Simulation summary

Within rev-vdW-DF2//r2SCAN+rVV10, CF on the Si(100)-(2×1):Cl surface, one Cl on every dimer atom (coverage 0.85 per nm², reacted: its C on 2 Si, inserted into a surface bond, and in the surface 1 Si-Si bond opened) (remark: not checked against measurements; other products may be lower) is found to have an E_ads for reactive adsorption from the gas phase (negative if exothermic) of -3.15 eV.